crystal  space group  system  functional  remark  A_iso(¹⁷⁷Hf) [MHz]  ¹⁷⁷Hf anisotropic hyperfine parameter b (A∥ = a + 2b) [MHz]
o-HfO2  No. 29  V_Hf defect, charge -3, spin 1/2, about C1 symmetry, nucleus: Hf with 7 O at 2.00 to 2.31 Å, 4.15 Å from the atom with the most spin  DD-PBE0 on HSE06 geometries  this charge is never the stable one; the electron may be partly the host's own; the isotropic part lacks core polarization  17.6  3.19